La2Au3AgSi4 (space group P-4m2), neutral Ag-on-Au antisite (5-fold site), 30-atom cell | r2SCAN meta-GGA | density of states within about 0.4 eV of the Fermi level: 0.311 states/eV per atom